First-principles data

formula  system  method  remark  result
wurtzite ZnO with Co on 4.17% of the cation sites  stress-free, one quasi-random Zn46Co2O48 cell, lowest unconstrained path found for polarization reversal in 48 formula units  r2SCAN meta-GGA  not checked against measurements; a structure has almost no gap, so the k-mesh may be too coarse  energy barrier for polarization reversal 61.2 meV per formula unit
Be-Zr co-doped wurtzite AlN with 8.33% Be and 8.33% Zr on the cation sites  zero pressure, single Al₄₀Be₄Zr₄N₄₈ SQS realization, lowest switching path found with all atoms free to move independently, 48 f.u.  GGA-PBEsol  not checked against measurements  energy barrier for polarization reversal 72.7 meV per formula unit
orthorhombic (oIII, Pca2_1) Hf₀.₅Zr₀.₅O₂ with 1.56% of its oxygen sites left vacant without charge compensation  0% biaxially strained (001) film, disorder represented by a single Hf₁₆Zr₁₆O₆₃ SQS, concerted polarization flip along the tetragonal pathway  HSE06 on r2SCAN+rVV10 geometries  not checked against measurements  energy barrier for polarization reversal 60.2 meV per formula unit
polar orthorhombic (Pca21) Hf0.5Zr0.5O2 with Y on 6.25% of the cation sites and W on 3.12% of the cation sites  stress-free, one quasi-random Zr15Hf14Y2WO64 cell, uniform polarization reversal with the polar and spacer layers swapping roles  r2SCAN meta-GGA  not checked against measurements  energy barrier for polarization reversal 42.5 meV per formula unit; total energy change on polarization reversal with the dopant configuration frozen 0.7 meV per formula unit; Ps along c (ΔP/2) 50.7 μC/cm2
cation–anion codoped Pca2₁ Hf₀.₅Zr₀.₅O₂ (Gd on 12.5% of cation sites, F on 6.25% of anion sites)  zero stress, single Hf₁₄Zr₁₄Gd₄O₆₀F₄ SQS, homogeneous polarization switching via the tetragonal phase  DFT-LDA  not checked against measurements; the tetragonal structure is distorted  energy barrier for polarization reversal 50.9 meV per formula unit; total energy change on polarization reversal with the dopant configuration frozen 16.0 meV per formula unit; Ps along c (ΔP/2) 49.1 μC/cm2
polar orthorhombic (Pca21) HfO2 with Sc on 3.12% of the cation sites and P on 3.12% of the cation sites  stress-free, one quasi-random Hf30ScPO64 cell, lowest unconstrained path found for polarization reversal in 32 formula units  DFT-LDA  not checked against measurements  energy barrier for polarization reversal 41.2 meV per formula unit
polar orthorhombic (Pca21) ZrO2 with Lu on 6.25% of the cation sites and compensating vacancies on 1.56% of the O sites  (111) film at +2% biaxial strain, one quasi-random Zr30Lu2O63 cell, lowest unconstrained path found for polarization reversal in 32 formula units  HSE06 on r2SCAN+rVV10 geometries  not checked against measurements  energy barrier for polarization reversal 9.7 meV per formula unit
Zn-Zr co-doped wurtzite AlN with 16.7% Zn and 16.7% Zr on the cation sites  biaxially strained (0%) (0001) film, single Al₃₂Zn₈Zr₈N₄₈ SQS, coherent polarization reversal through the layered hexagonal phase  DFT-LDA  not checked against measurements  energy barrier for polarization reversal 283.7 meV per formula unit; total energy change on polarization reversal with the dopant configuration frozen -8.4 meV per formula unit; Ps along c (ΔP/2) 119.2 μC/cm2
vacancy-compensated Er-doped Pca2₁ ZrO₂, Er on 6.25% of cation sites and vacancies on 1.56% of O sites  0% biaxially strained (111) film, disorder represented by a single Zr₃₀Er₂O₆₃ SQS, concerted polarization flip along the tetragonal pathway  HSE06 on r2SCAN+rVV10 geometries  not checked against measurements  energy barrier for polarization reversal 31.8 meV per formula unit
polar Pca2₁ Hf₀.₅Zr₀.₅O₂ with anion-site C at 3.12% and charge-compensating O vacancies at 3.12% of the O sites  zero pressure, single Hf₁₆Zr₁₆C₂O₆₀ SQS realization, lowest switching path found with all atoms free to move independently, 32 f.u.  r2SCAN meta-GGA  not checked against measurements  energy barrier for polarization reversal 41.8 meV per formula unit
polar orthorhombic (Pca21) Hf₀.₅Zr₀.₅O₂ with Sc on 12.5% of the cation sites and Mo on 6.25% of the cation sites  zero pressure, single Hf₁₃Zr₁₃Sc₄Mo₂O₆₄ SQS realization, lowest switching path found with all atoms free to move independently, 32 f.u.  GGA-PBEsol  not checked against measurements  energy barrier for polarization reversal 25.0 meV per formula unit
polar Pca2₁ phase of HfO₂ with 12.5 cat.% Ce  (111) film, -2% biaxial strain, one Hf₂₈Ce₄O₆₄ SQS, lowest-barrier unconstrained switching path found, 32 f.u.  r2SCAN meta-GGA  not checked against measurements; the saddle is unconfirmed  energy barrier for polarization reversal 29.1 meV per formula unit